{"formula": "initially bare Si(100), with buckled dimers (p(2×2)), then modified (added HF: 1.7 per nm²)", "case": "recoil ejection of F from the surface, kick along the outward normal to the F atom, which has 1 F-Si bond to the surface and is outermost, 1.18 nm² cell at 0 K", "xc": "PBEsol on r2SCAN geometries", "remark": "the same calculation in r2SCAN missed its lab check on differences between elements' cohesive energies", "frozen-atom removal energy (to take neutral F far away with every atom frozen) [eV]": 6.16}